Simulation summary

Compound & Case & Theory & Remark & Binding energy (positive if bound) relative to a free O atom (charge -1 before and after) [eV] & Binding energy (positive if bound) relative to a free O atom (Fermi level at the CBM of GaN) [eV] \\
\hline
Ga dangling bond (backed by three N) after O addition, near the interface of Si$_3$N$_4$ on the polar faces of GaN & 0.6 Å deep in GaN, interface 1, Ga-face (0001) GaN/Si$_3$N$_4$ & HSE06 hybrid DFT & one site in one model; the defect moves or rebonds away from this site; the site was built around H, so may be tight; a lower structure may be missing; the passivant also bonds to other atoms; not checked against measurements & 7.06 & 7.06 \\